DFT results

At the r²SCAN level, ScHfSi (Ima2) shows a ρ_calc of 7.26 g cm⁻³, an energy above the lowest-energy combination of other phases of 131 meV atom⁻¹, an atomization energy per atom of 5.64 eV per atom and a Fermi-level density of states of 1.04 per eV per atom.
At the r²SCAN level, Fe3Co3Zn2 (#166) shows a ρ_calc of 8.33 g cm⁻³, an atomization energy per atom of 3.96 eV per atom and a Fermi-level density of states of 0.542 per eV per atom.
According to r2SCAN+rVV10, AgBi2SbO6 (#2) has a ρ_calc of 8.56 g cm⁻³ and an atomization energy per atom of 4.12 eV per atom.
At the r²SCAN level, Ca2AuO3 (Pmmm) (no spin) shows a ρ_calc of 6.17 g cm⁻³ and an atomization energy per atom of 4.87 eV per atom.
At the r²SCAN level, La3V4O12 (#11) shows a ρ_calc of 5.95 g cm⁻³, an energy above the lowest-energy combination of other phases of 46 meV atom⁻¹, an atomization energy per atom of 6.56 eV per atom and a Fermi-level density of states of 0.08 per eV per atom.
At the r²SCAN level, LaZrO2 (#12) shows a ρ_calc of 6.98 g cm⁻³, an energy above the lowest-energy combination of other phases of 80 meV atom⁻¹, an atomization energy per atom of 6.80 eV per atom and a Fermi-level density of states of 0.29 per eV per atom.
According to r²SCAN, Sr2Y2O5 (P-3m1) has a ρ_calc of 4.82 g cm⁻³, an energy above the lowest-energy combination of other phases of 157 meV atom⁻¹ and an atomization energy per atom of 6.22 eV per atom.
At the r²SCAN level, FeGa2Sn (#20) shows a ρ_calc of 7.20 g cm⁻³, an energy above the lowest-energy combination of other phases of 151 meV atom⁻¹, an atomization energy per atom of 3.33 eV per atom and a Fermi-level density of states of 0.32 per eV per atom.